r2SCAN meta-GGA gives a regular As-As bond with an added F atom near the Al2O3/As-terminated GaAs(001) interface (interface 1 (Al2O3 on the upper As-terminated GaAs(001) face), 1.0 Å into the GaAs) (remark: one site in one model; the passivant doesn't stay bonded at the defect; the defect moves or rebonds away from this site; includes a wider rearrangement of the stack; not checked against measurements) an Eb,F (positive if bound) w.r.t. interstitial F 8.9 Å into GaAs at EF = EV(GaAs) of 2.29 eV, an energy gained by moving F from an interstitial site 8.9 Å into GaAs to the bound site, EF at the gap centre of GaAs of 2.29 eV and a F trapping energy relative to the F interstitial 8.9 Å into GaAs (positive = bound), EF = EC of GaAs of 2.29 eV.